crystal, space group, system, functional, remark, result
interstitial Si atom in the vicinity of the SiO2/Si3N4 interface, -, "2.3 Å from interface 1 on the a-Si3N4 side, q = +2: 2 N neighbours, q = -2: 1 N + 3 Si neighbours", HISS, one site in one model; includes a wider rearrangement of the stack; the defect moves or rebonds away from this site; not converged with the cell's size; the same calculation in HSE06 missed its lab check, "effective electron correlation energy, U_eff, of the defect in charge state -1 0.32 eV"
gas-phase protolysis MoCp2Cl2 + HCl → MoCpCl3 + CpH, -, -, PW6B95-D3(BJ)//ωB97X-D3(BJ), "the same calculation in ωB97M-V missed its lab check on activation energies; part of the path wasn't followed, so the barrier may be higher", H(TS) − H(separated reactants) at 298 K on the triplet (S = 1) surface 128.7 kJ mol⁻¹
cubic diamond (carbon), -, "sulfur substitutional, charge +1, spin 1/2, about C3v symmetry, nucleus: C with 3 C at 1.52 to 1.54 Å and 1 S at 1.69 Å, 1.69 Å from the atom with the most spin, mean of 3 alike", r²SCAN on HSE06 geometries, in a test radical the isotropic part was over 25% off the all-electron value, ¹³C Fermi contact term a 56.9 MHz; axial component b of the carbon-13 hyperfine tensor (A∥ = a + 2b) 4.96 MHz
m-hafnium dioxide, -, "complex formed by a lutetium substitutional on hafnium and a sulfur substitutional on oxygen, lowest-energy configuration for each charge state", HSE06, not checked against measurements, "(+3/+1) CTL above the VBM 1.70 eV; shift per unit pressure of the (+3/+1) defect level measured from the valence band edge, ET − EV 8 meV/GPa; ∂(E_CBM − ε(+3/+1))/∂P -7 meV/GPa"
alpha-aluminium oxide, -, "complex formed by a gallium substitutional on aluminum and a magnesium substitutional on aluminum, charge 0, spin 1/2, about C1 symmetry, nucleus: Mg with 6 O at 1.94 to 2.07 Å, part of the defect, 2.02 Å from the atom with the most spin", r²SCAN on HSE06 geometries, -, ²⁵Mg quadrupolar coupling constant CQ 4.20 MHz; ∫(ρ↑ − ρ↓) dV over the atom's Voronoi cell -0.002 electrons
gas-phase ligand exchange Al(CH3CH(CH3)O)(CH3)2 + Ga(CH3)3 → Al(CH3)3 + Ga(CH3CH(CH3)O)(CH3)2, -, -, PBE0-D3(BJ)//ωB97X-D3(BJ), not checked against measurements, enthalpy change of the reaction at 298 K 55.2 kJ mol⁻¹
"layered hexagonal phase of GaN containing strontium at 16.7% and tin at 16.7% of the cation sites, constrained to stay flat", -, "zero pressure, one Ga32Sr8Sn8N48 SQS", r²SCAN+rVV10, not checked against measurements, unit-cell edge length a 3.508 Å; lattice parameter c 4.913 Å
clean InAs(110), -, "neutral Be atom on In's site, 1.57 nm² cell", r²SCAN+rVV10, this method missed its lab check; may include the trapping of the dopant's carrier, "segregation energy from the sixth atomic layer to the top atomic layer, negative if favourable 0.05 eV; segregation energy, 6th atomic layer → 2nd atomic layer (negative = favourable) 0.04 eV; segregation energy, 6th atomic layer → 3rd atomic layer (negative = favourable) -0.01 eV; segregation energy from layer 6 to layer 4, negative if favorable -0.02 eV"
wurtzite AlN, P63mc, "Ni on Al's site, charge -1, spin 1, about Cs symmetry, nucleus: Al with 4 N at 1.83 to 1.91 Å, 3.13 Å from the atom with the most spin, mean of 2 alike", DD-PBE0 on HSE06 geometries, the isotropic part lacks core polarization, isotropic component of the aluminum-27 hyperfine interaction -1.33 MHz; ²⁷Al dipolar hyperfine coupling b (A∥ = a_iso + 2b) 0.71 MHz
glassy Al3O3N, -, "reaction Al-O + NH3 → Al-NH2 + H-O of one molecule with one Al-O bond, cleavage of one typical 1.86 Å bond between the attacked Al (bonded to 5 O, 1 N) and O (bonded to 3 Al, at 129° and 140° to the cleaved bond)", PBE0-D3(BJ) on r²SCAN+rVV10 geometries, not checked against measurements; a learned potential made the glass; other bonds change too; the search is unsure in glasses with a metal; includes a lasting rearrangement of the glass, energy of the molecular precursor state relative to the gas-phase molecule plus the empty glass 2.08 eV
the reaction HCOOH* → HCOO* + H* on Ru(0001) precovered with 5.9 CH3 per nm², -, 1.02 nm² cell, harmonic transition-state theory on r²SCAN+rVV10//rev-vdW-DF2, the same calculation in rev-vdW-DF2 missed its lab check on clean surfaces' barriers, "log10 of the forward rate constant in s⁻¹ at 200 °C 13.0; log10 of the forward rate constant in s⁻¹ at 300 °C 13.0; log10 of the forward rate constant in s⁻¹ at 400 °C 13.0; log₁₀(k_−1/s⁻¹), reverse step, per site with θ = 1 for each reacting adsorbate, T = 300 °C 0.4"
"aqueous conversion of [Zn(C5H7NO4)(H2O)3] (trigonal bipyramidal, singlet, ligand bound by 1 amine N and 1 carboxyl O) to [Zn(C5H7NO4)(H2O)] (tetrahedral, singlet, ligand bound by 1 amine N and 2 carboxyl O)", -, "balanced by liquid water; ligand, in any protonation state: L-glutamate", r²SCAN-D4/SMD//B3LYP-D4 with no outer waters, not checked against measurements, standard-state Gibbs free energy change (25 °C) 5.3 kJ mol⁻¹
the Σ3 (22-1)/(001)[1-10] asymmetric tilt grain boundary in fcc Cu, -, "pulled along its normal at 0 K with the lateral lattice held, 42-site bicrystal 2.5 Å across at its narrowest with boundaries 13 Å apart, 450 eV cutoff, strain counted from the clean bicrystal's length", r²SCAN, -, "maximally elongated Cu–Cu bond length at maximum stress 4.04 Å; maximum cavity radius at peak stress, measured to the closest nucleus 1.9 Å; largest shear offset between neighbouring atoms at the highest stress 0.4 Å"
AlH3(N(CH3)3) adsorbed on Al-terminated Al3Ti(110) precovered with 10.0 Cl per nm², -, 1.4 nm² cell, optB88-vdW//rev-vdW-DF2, the same calculation in rev-vdW-DF2 missed its lab check on clean surfaces; the surface itself rearranges; an adsorbed state may be short-lived; it may split as it lands; the layer has a lower arrangement that the search missed; may include a further rebuilding of the surface, "surface binding energy of the adsorbate, Eb (negative if bound) -1.52 eV; adsorption energy penalty vs. the clean surface (positive = weaker binding) -0.14 eV"
gaseous BMe2(O2CH), -, name: (formato)dimethylborane, binary-encounter-Bethe (BEB) theory on G0W0 levels//ωB97X-D3(BJ), not checked against measurements, position of the maximum in the electron ionisation cross-section 81 eV
"bare, unpassivated (110) InAs", -, "F atom (in F5W; bonded to W; F-W 1.90 Å; one of 4 alike) of the adsorbed product of the step WF6 → WF5* + F*, adsorption density 0.64 nm⁻²", r²SCAN ΔSCF on r²SCAN+rVV10 geometries, "its lab check passed, but had no case like this; the product may have lower forms; less sure, as electrons probably drifted into a level that the hole pulls down", "F 1s core-level binding energy (CLBE, from the surface's pre-adsorption vacuum level, aligned to one measured peak) 689.98 eV"